- amorphous indium gallium zinc oxide (In:Ga:Zn = 10:1:1 in atomic ratio) with interstitial oxygen, in the -1 charge state, where oxygen bonds to indium atoms at 2.15, 2.29 and 2.60 Å: r²SCAN (remark: a learned potential made the glass) q_Bader of that O -0.85 e
- amorphous indium gallium zinc oxide (In:Ga:Zn = 1:2:1 in atomic ratio) with interstitial oxygen, defect charge -1, two Ga–O bonds of 1.86 and 1.98 Å and one In–O bond of 2.39 Å: r²SCAN (remark: a learned potential made the glass; a lower form of another sort isn't counted; the holes would rather be in the valence band) q_Bader of that O -1.09 e
- amorphous indium gallium zinc oxide (In:Ga:Zn = 3:2:1 in atomic ratio) with interstitial oxygen, net charge -1, bond distances: O-Zn 2.04 Å, O-In 2.14/2.18 Å: r²SCAN (remark: a learned potential made the glass) q_Bader of that O -1.07 e
- oxygen interstitial defect in a-In-Ga-O, In/Ga = 1/2, defect charge -1, two Ga–O bonds of 1.90 and 1.95 Å and one In–O bond of 2.28 Å: r²SCAN (remark: a learned potential made the glass) q_Bader of that O -1.07 e